DFT-r2SCAN run on bcc Mo(110)/fcc Cu(111) interface with 7.8 Cl atoms/nm², layers listed bottom to top, 11:14 commensurate supercell, up to 1.7% strain, close-packed directions misaligned by 4° between successive crystals (remark: an idealized interface) finished: net Bader charge per unit area of the Cl = -4.6 e/nm²
DFT-r2SCAN run on the Si-terminated fluorite CoSi2(111) / 11.4 Cl atoms per nm² / Si-terminated fluorite CoSi2(111) junction, listed from the bottom up, close-packed rows parallel, the two leads twinned (remark: an idealized interface) finished: net Bader charge per unit area of the Cl = -8.1 e/nm²
DFT-r2SCAN run on 8 Cl atoms/nm² at the interface between Os2Al3-type Ru2Al3(110) and Os2Al3-type Ru2Al3(110), stacking from bottom to top, close-packed rows parallel (remark: an idealized interface) finished: net Bader charge per unit area of the Cl = -5.3 e/nm²